Simulation summary

We ran r²SCAN-D4/SMD//B3LYP-D4 on the aqueous cleavage of the Ge-H bond of GeH2(GeH3)-H (a cluster model of germanium) by HF with H3O⁺ (3 further explicit waters, etchant at 1 mol/L, its parts already together, direct path with no adduct) (remark: this method missed its lab check; ωB97M-V's barriers for Ge and SiGe are far above those from measured etch rates) and found that its Gibbs energy barrier at 25 °C (largest rise from the reactants or any minimum reached first) is 121.7 kJ/mol and its log10 of the Eyring rate per bond in s⁻¹ (25 °C, 1 mol/L of preassociated etchant) is -8.5.
We ran r²SCAN-D4/SMD//B3LYP-D4 on the splitting of the Si–Si bond of the SiGe model cluster Si(OH)3-Si(GeH3)3 on reaction with the F⁻ anion under aqueous conditions (3 further explicit waters, etchant at 1 mol/L, associative path) (remark: this method missed its lab check) and found that its Gibbs energy barrier at 25 °C (largest rise from the reactants or any minimum reached first) is 38.7 kJ/mol and its log10 of the Eyring rate per bond in s⁻¹ (25 °C, 1 mol/L of etchant) is 6.0.
When the aqueous oxidation of the Si-As bond of SiH2(OH)-AsH2 (a cluster model of arsenic-doped silicon) by ClO⁻ (3 further explicit waters, etchant at 1 mol/L, one-step oxidation) is calculated with DLPNO-CCSD(T)/CBS//B3LYP-D4 plus ωB97M-V/SMD solvation (remark: this method missed its lab check; only the oxidant's O transfer was searched, and its Cl transfer may be much faster), the Gibbs energy barrier at 25 °C (largest rise from the reactants or any minimum reached first) is 39.7 kJ/mol and the log10 of the Eyring rate per bond in s⁻¹ (25 °C, 1 mol/L of etchant) is 5.8.
We ran ωB97M-V/C-PCM//B3LYP-D4 on the Si–N bond-breaking reaction of Si(NH2)(OH)2-N(SiH3)2 (a cluster representing silicon nitride) with F⁻ and NH4⁺ in water (3 further explicit waters, etchant at 1 mol/L, its parts already together, associative path) (remark: this method missed its lab check; ωB97M-V's Si-N barriers are far below those from measured etch rates) and found that its Gibbs energy barrier at 25 °C (largest rise from the reactants or any minimum reached first) is 58.0 kJ/mol and its log10 of the Eyring rate per bond in s⁻¹ (25 °C, 1 mol/L of preassociated etchant) is 2.6.
We ran r²SCAN-D4/SMD//B3LYP-D4 on the aqueous cleavage of the Zr-O bond of Zr(OH)2F-OZr(OH)3 (a cluster model of ZrO2) by HF with H3O⁺ (3 further explicit waters, etchant at 1 mol/L, its parts already together, a path on which the metal first binds the new group) (remark: this method missed its lab check; the metal has fewer neighbors than in many solids, so may react far more easily than its film; the metal may hold too few waters; ωB97M-V's barriers on metals are below measured ones; forms with a further bridge, which can be much lower, were left out) and found that its Gibbs energy barrier at 25 °C (largest rise from the reactants or any minimum reached first) is 47.2 kJ/mol and its log10 of the Eyring rate per bond in s⁻¹ (25 °C, 1 mol/L of preassociated etchant) is 4.5.
When the aqueous cleavage of the Si-N bond of Si(NH2)2-NH in the ring Si(NH2)2NH(SiH2NH)3 (a cluster model of silicon nitride) by HF2⁻ (3 further explicit waters, etchant at 1 mol/L, an alternative to the lowest path found, associative path) is calculated with r²SCAN-D4/SMD//B3LYP-D4 (remark: this method missed its lab check; ωB97M-V's Si-N barriers are far below those from measured etch rates), the Gibbs energy barrier at 25 °C (largest rise from the reactants or any minimum reached first) is 54.7 kJ/mol.
We ran LC-ωPBE-D3(BJ)/SMD//B3LYP-D4 on the aqueous cleavage of the Si-O bond of Si(CH2NH2)(OH)2-OSiH3 (a cluster model of a low-k film or a silane's monolayer) by HF with H3O⁺ (3 further explicit waters, etchant at 1 mol/L, its parts already together, associative path) (remark: this method missed its lab check) and found that its Gibbs energy barrier at 25 °C (largest rise from the reactants or any minimum reached first) is 25.6 kJ/mol and its log10 of the Eyring rate per bond in s⁻¹ (25 °C, 1 mol/L of preassociated etchant) is 8.3.
When HF2⁻-induced rupture of the Si–O linkage of Si(OH)F2-OH in aqueous medium (3 further explicit waters, etchant at 1 mol/L, associative path) is calculated with ωB97M-V/C-PCM//B3LYP-D4 (remark: this method missed its lab check), the Gibbs energy barrier at 25 °C (largest rise from the reactants or any minimum reached first) is 28.1 kJ/mol and the log10 of the Eyring rate per bond in s⁻¹ (25 °C, 1 mol/L of etchant) is 7.9.
When bond-breaking attack by aqueous OH⁻, with N(CH3)4⁺ present, on the Si–C bond of the low-k SiOCH model cluster Si(OSiH3)(OH)2–CH3 (3 further explicit waters, etchant at 1 mol/L, its parts already together, associative path) is calculated with ωB97M-V/C-PCM//B3LYP-D4 (remark: this method missed its lab check; B3LYP-D4 and ωB97M-V disagree, so the saddle may be misplaced), the Gibbs energy barrier at 25 °C (largest rise from the reactants or any minimum reached first) is 125.8 kJ/mol and the log10 of the Eyring rate per bond in s⁻¹ (25 °C, 1 mol/L of preassociated etchant) is -9.2.
We ran r²SCAN-D4/SMD//B3LYP-D4 on the splitting of the Ge-Ge bond by HF under aqueous conditions in the GeH2(GeH3)-GeH3 cluster representing germanium (1 further explicit water, etchant at 1 mol/L, direct path with no adduct) (remark: this method missed its lab check; ωB97M-V's barriers for Ge and SiGe are far above those from measured etch rates) and found that its Gibbs energy barrier at 25 °C (largest rise from the reactants or any minimum reached first) is 189.5 kJ/mol and its log10 of the Eyring rate per bond in s⁻¹ (25 °C, 1 mol/L of etchant) is -20.4.
When the aqueous cleavage of the Sc-N bond of ScF2(H2O)-NHSc(OH)2(H2O) (a cluster model of ScN) by OH⁻ (3 further explicit waters, etchant at 1 mol/L, hydrolysis) is calculated with ωB97M-V/SMD//B3LYP-D4 (remark: this method missed its lab check; the metal has fewer neighbors than in many solids, so may react far more easily than its film; the metal may hold too few waters; ωB97M-V's barriers on metals are below measured ones; forms with a further bridge, which can be much lower, were left out), the Gibbs energy barrier at 25 °C (largest rise from the reactants or any minimum reached first) is 45.1 kJ/mol and the log10 of the Eyring rate per bond in s⁻¹ (25 °C, 1 mol/L of etchant) is 4.9.
We ran r²SCAN-D4/SMD//B3LYP-D4 on the aqueous cleavage of the Ge-H bond of Ge(GeH3)3-H (a cluster model of germanium) by acid hydrolysis with H3O⁺ (3 further explicit waters, etchant at 1 mol/L, direct path with no adduct) (remark: this method missed its lab check; ωB97M-V's barriers for Ge and SiGe are far above those from measured etch rates) and found that its Gibbs energy barrier at 25 °C (largest rise from the reactants or any minimum reached first) is 134.6 kJ/mol and its log10 of the Eyring rate per bond in s⁻¹ (25 °C, 1 mol/L of etchant) is -10.8.